Simulation summary

Compound & System & Theory & Remark & Activation barrier from the separately adsorbed reactants [eV] \\
\hline
reaction RuHF4* + H* → RuF4* + H2* on the Ru(0001) surface & - & RPBE//rev-vdW-DF2 & a much lower path may exist; DFT didn't follow the whole path & 1.24 \\
reaction CHCO* + O* → CCO* + OH* on the Cu(111) surface & - & optB88-vdW//rev-vdW-DF2 & the same calculation in rev-vdW-DF2 missed its lab check & 0.56 \\
the reaction Mo((CH3)3CN)2* + O* → Mo(CH3C(CH2)(CH3)N)((CH3)3CN)* + OH* on Mo(321) & - & RPBE//rev-vdW-DF2 & - & 1.10 \\
reaction Ti(N(CH3)2)2Cl* + AlH(CH3)2Cl* → TiH(N(CH3)2)2Cl* + Al(CH3)2Cl* on Al-terminated γ-TiAl(110) & - & RPBE//rev-vdW-DF2 & a bond is so stretched that an adsorbate may be little more than its pieces; the barrier may be far too high, as the path may not begin at the reactant's lowest pose & 0.93 \\
reaction Ta((CH3)3CN)(N(CH3)2)3(NH)* + H* → Ta((CH3)3CN)(N(CH3)2)2(NH)* + HN(CH3)2* on N-terminated ε-TaN(10-11) & - & optB88-vdW//rev-vdW-DF2 & the same calculation in rev-vdW-DF2 missed its lab check; a much lower path may exist & 2.61 \\
reaction MoI4* + Si* → MoI3* + SiI* on Si-terminated tetragonal MoSi2(112) & - & r²SCAN+rVV10//rev-vdW-DF2 & the same calculation in rev-vdW-DF2 missed its lab check; a lower path, on which other bonds change too, may exist & 1.22 \\
reaction Rh(MeCp)(chd)* + O* → Rh(cyclo[C(CH2)CHCHCHCH])(chd)* + OH* on Rh(211) & chd: 1,3-cyclohexadiene & rev-vdW-DF2 & this method missed its lab check & 0.89 \\
the reaction RhCl(PF3)2* + AlI3* → Rh(PF3)2* + AlClI3* on Al/Rh-terminated RhAl(110) & - & RPBE//rev-vdW-DF2 & only an estimate, as no saddle converged; further bonds break past the saddle & 0.56 \\
SiN(CH3)2* + H* → HN(CH3)2* + Si* step on the Co/Si-terminated (100) facet of CoSi & - & r²SCAN+rVV10//rev-vdW-DF2 & the same calculation in rev-vdW-DF2 missed its lab check; the saddle is only one stage's, and another may be higher; DFT didn't follow the whole path; the slab's lower magnetic state isn't used & 0.84 \\
reaction CH3C(O)CHC(CH2)O* + O* → CH2C(O)CHC(CH2)O* + OH* on the Pt(111) surface & - & r²SCAN+rVV10//rev-vdW-DF2 & the same calculation in rev-vdW-DF2 missed its lab check; the barrier may be too low, as DFT didn't follow the whole path & 1.00 \\
reaction CH3CH(CH)NC(CH3)NCH(CH3)CH3* + O* → CH3CH(CH)NC(CH3)NCH(CH2)CH3* + OH* on the Co(0001) surface & - & optB88-vdW//rev-vdW-DF2 & the same calculation in rev-vdW-DF2 missed its lab check & 1.44 \\
cyclo[C(CHCH)CHCHCHCH]* + O* → cyclo[C(CHC)CHCHCHCH]* + OH* on Ni(111) & - & r²SCAN+rVV10//rev-vdW-DF2 & the same calculation in rev-vdW-DF2 missed its lab check & 1.31 \\
the reaction WF6* + SiH3* → WF5* + SiH3F* on Si-terminated tetragonal WSi2(112) & - & rev-vdW-DF2 & this method missed its lab check; only an estimate, as no saddle converged & 0.51 \\
reaction TiI4* + SiI3* → TiI3* + SiI4* on Si-terminated TiSi(210) (axes b < c < a) & - & RPBE//rev-vdW-DF2 & an adsorbate has partly split; close to its periodic image, so may depend on the cell's size; a lower path, on which other bonds change too, may exist; a much lower path may exist & 1.96 \\
reaction WF6* + Si* → WF5* + SiF* on the W(110) surface & - & optB88-vdW//rev-vdW-DF2 & the same calculation in rev-vdW-DF2 missed its lab check; an adsorbed state has a lower form, perhaps behind a barrier & 0.71 \\
surface reaction TiCl2_ads + H_ads → TiCl_ads + HCl_ads on Si-terminated C54-TiSi2(111) & - & optB88-vdW//rev-vdW-DF2 & the same calculation in rev-vdW-DF2 missed its lab check & 1.48 \\